First-principles data

[r2SCAN] Y2Ga2AlBAs6 (C2, No. 5) (remark: doubtful: the cell and its end members may not have kept one structure): YGaAlAs3–YGaBAs3 mixing energy (C2221 endmembers as reference) = -3.162 meV/atom
[HSE06+D3] Hf2S3Se (Pm, No. 6), -2.25% biaxial strain in the (100) plane (remark: without LO-TO splitting): highest phonon wavenumber at q = 0 (without LO–TO splitting) = 339 cm⁻¹
[rVV10] In5AlP4As2 (P3m1, No. 156): theoretical E_g = 0.3 eV
[PBEsol] SrAg5Cd (I-4m2, No. 119), on the lattice of SrAg5In: ρ(300 K) = 11 μΩ cm
[PBEsol+D3(BJ)] Al3AsSb2 (I-4m2, No. 119), +3% uniaxial strain along [001]: mean atomic volume = 26 Å3/atom
[PBEsol] CaZrSn2O7 (C2, No. 5) (remark: doubtful): harmonic mean of the directional hole effective masses = 4.216 m₀
[r²SCAN+rVV10] LaAuSi2 (R-3m): electronic density of states near the Fermi level (within about 0.2 eV) = 0.165 states/eV per atom, avg. Fermi velocity v_F = 4.990 10⁵ m/s
[LDA] Ta2Sn2S7Se (P3m1): electronic density of states near the Fermi level (within about 0.4 eV) = 0.317 states/eV per atom